Calculated properties

Within rVV10, FeNbTe2Se2 (P-6m2) is found to have a formation enthalpy of -0.2 eV per atom. Within DFT (LDA), BaCaYNbO₆ (F4̄3m) (remark: doubtful: it includes the strain energy of another functional's geometry) is found to have a formation enthalpy of -3.3 eV per atom. Within DFT-PBEsol, HfZrCN (R3m) is found to have a formation enthalpy of -1.5 eV per atom. Within DFT (LDA), Sc₂Ge₃S₆ (R3m) is found to have a formation enthalpy of -1.1 eV per atom.